DFT results

BiSb3Se3Te3, 2D sheet by GLLB-SC (remark: doubtful) → harmonic average of the effective mass of holes over crystal directions 0.301 m_e
PbSeTeZn [No. 156] by LDA (remark: doubtful: the gap is so narrow that the bands may be inverted) → harmonic average of the effective mass of holes over crystal directions 0.334 m_e
Al2Ga6Te3Se3S2 [Pm] by PBE+D3(BJ) → harmonic average of the effective mass of holes over crystal directions 0.264 m_e
HfO6Zr2 [No. 5], uniaxially strained by +2.4% along [100] by GLLB-SC (remark: doubtful) → harmonic average of the effective mass of holes over crystal directions 3.000 m_e
GaAl2PAs2 [Cm], -1.5% biaxial strain in the (001) plane by PBEsol → harmonic average of the effective mass of holes over crystal directions 0.227 m_e, elastic strain energy 4.458 meV atom⁻¹, mean in-plane normal stress in the tension-positive convention -2.118 GPa
KO6Sn2Y [No. 38], at p = 5 GPa by r2SCAN → harmonic average of the effective mass of holes over crystal directions 1.581 m_e
BST50 [No. 123], lattice fixed to that of BaSrHf2O6 by r2SCAN (remark: doubtful) → harmonic average of the effective mass of holes over crystal directions 1.321 m_e
Br3ClMg2, 2D sheet by PBEsol → harmonic average of the effective mass of holes over crystal directions 0.721 m_e, average in-plane Young's modulus of the sheet 28.37 N/m